DFT results

We ran r²SCAN shifted to the HSE06 gap on triclinic Ac3PdO6 (P-1) and found that its n_∞ is 2.52, its high-frequency dielectric constant is 6.37, its refractive index at 589 nm is 2.38, its zero-frequency electronic birefringence Δn(0) is 0.751, its Δn at 589 nm is 1.134 and its photon energy at which the direct absorption coefficient reaches 1 μm⁻¹ is 1.39 eV.
We ran r²SCAN shifted to the HSE06 gap on triclinic Rb3LiTi7O16 (P1) and found that its n_∞ is 2.00, its high-frequency dielectric constant is 4.02, its refractive index at 589 nm is 2.06, its zero-frequency electronic birefringence Δn(0) is 0.178, its Δn at 589 nm is 0.200 and its reciprocal dispersive power is 26.
When monoclinic K2Mg3S4 (P2/c) is calculated with r²SCAN+rVV10 shifted to the HSE06 gap, the n_∞ is 1.92, the high-frequency dielectric constant is 3.68, the refractive index at 589 nm is 1.98, the zero-frequency electronic birefringence Δn(0) is 0.009, the Δn at 589 nm is 0.010 and the reciprocal dispersive power is 23.
We ran r²SCAN shifted to the HSE06 gap+SOC on monoclinic NaYI4 (P2/m) and found that its n_∞ is 2.01, its high-frequency dielectric constant is 4.06, its refractive index at 589 nm is 2.10, its zero-frequency electronic birefringence Δn(0) is 0.060, its Δn at 589 nm is 0.076 and its reciprocal dispersive power is 16.
When tetragonal CsAcW2O7 (P4/mmm) is calculated with r²SCAN+U shifted to the HSE06 gap, the n_∞ is 2.16, the high-frequency dielectric constant is 4.67, the refractive index at 589 nm is 2.31, the zero-frequency electronic birefringence Δn(0) is 0.006, the Δn at 589 nm is 0.114 and the photon energy at which the direct absorption coefficient reaches 1 μm⁻¹ is 2.04 eV.
When MgZn3O4 (Cm) is calculated with r²SCAN shifted to the HSE06 gap, the n_∞ is 1.85, the high-frequency dielectric constant is 3.42, the refractive index at 589 nm is 1.90, the zero-frequency electronic birefringence Δn(0) is 0.010, the Δn at 589 nm is 0.011 and the reciprocal dispersive power is 17.
We ran r²SCAN+U+rVV10 shifted to the HSE06 gap on rhombohedral Na3Li3MnI8 (R-3m) and found that its n_∞ is 1.94, its high-frequency dielectric constant is 3.78, its refractive index at 589 nm is 2.00, its zero-frequency electronic birefringence Δn(0) is 0.007, its Δn at 589 nm is 0.009 and its reciprocal dispersive power is 25.
We ran r²SCAN+rVV10 shifted to the HSE06 gap on Cs2PdI2Cl2 (Pmm2) and found that its n_∞ is 1.83, its high-frequency dielectric constant is 3.36, its refractive index at 589 nm is 1.91, its zero-frequency electronic birefringence Δn(0) is 0.256, its Δn at 589 nm is 0.347 and its photon energy at which the direct absorption coefficient reaches 1 μm⁻¹ is 2.90 eV.
We ran r²SCAN+U shifted to the HSE06 gap on monoclinic Zn3Mn3(AsO4)4 (P21/c) and found that its n_∞ is 1.80, its high-frequency dielectric constant is 3.25, its refractive index at 589 nm is 1.83, its zero-frequency electronic birefringence Δn(0) is 0.044, its Δn at 589 nm is 0.048 and its reciprocal dispersive power is 36.
We ran r²SCAN+U shifted to the HSE06 gap on trigonal BaInCrF6 (P3m1) and found that its n_∞ is 1.75, its high-frequency dielectric constant is 3.07, its refractive index at 589 nm is 1.79, its zero-frequency electronic birefringence Δn(0) is 0.024, its Δn at 589 nm is 0.022 and its reciprocal dispersive power is 28.
We ran r²SCAN shifted to the HSE06 gap on monoclinic Na2Hg2OsO6 (C2/m) and found that its n_∞ is 2.19, its high-frequency dielectric constant is 4.81, its refractive index at 589 nm is 2.37, its zero-frequency electronic birefringence Δn(0) is 0.468, its Δn at 589 nm is 0.637 and its photon energy at which the direct absorption coefficient reaches 1 μm⁻¹ is 2.27 eV.
When rhombohedral CsAg2AlF6 (R-3) is calculated with r²SCAN shifted to the HSE06 gap, the n_∞ is 1.54, the high-frequency dielectric constant is 2.36, the refractive index at 589 nm is 1.55, the zero-frequency electronic birefringence Δn(0) is 0.005, the Δn at 589 nm is 0.005 and the reciprocal dispersive power is 68.
We ran r²SCAN+U+rVV10 shifted to the HSE06 gap on monoclinic Tl2CoBr4 (P21/m) and found that its n_∞ is 2.05, its high-frequency dielectric constant is 4.21, its refractive index at 589 nm is 2.12, its zero-frequency electronic birefringence Δn(0) is 0.080, its Δn at 589 nm is 0.090 and its reciprocal dispersive power is 20.
When rhombohedral GeAt2 (R-3m) is calculated with r²SCAN shifted to the HSE06 gap+SOC, the n_∞ is 3.36, the high-frequency dielectric constant is 11.3, the refractive index at 589 nm is 4.19, the zero-frequency electronic birefringence Δn(0) is 0.371, the Δn at 589 nm is 0.795 and the photon energy at which the direct absorption coefficient reaches 1 μm⁻¹ is 1.32 eV.
We ran r²SCAN shifted to the HSE06 gap on Ca2PdO3 (Immm) and found that its n_∞ is 2.17, its high-frequency dielectric constant is 4.71, its refractive index at 589 nm is 2.26, its zero-frequency electronic birefringence Δn(0) is 0.176, its Δn at 589 nm is 0.199 and its photon energy at which the direct absorption coefficient reaches 1 μm⁻¹ is 3.42 eV.
When Ba2FeInO5 (Imma) is calculated with r²SCAN+U shifted to the HSE06 gap, the n_∞ is 2.01, the high-frequency dielectric constant is 4.05, the refractive index at 589 nm is 2.07, the zero-frequency electronic birefringence Δn(0) is 0.024, the Δn at 589 nm is 0.027 and the reciprocal dispersive power is 22.